At the PET-MAD-S 1.6 (machine-learned potential) level, a (100)-oriented surface of KCuO<sub>2</sub> (potassium cuprate(III)) [Cmcm] (8.9 Å thin film) shows a surface energy σ of 0.3 J/m².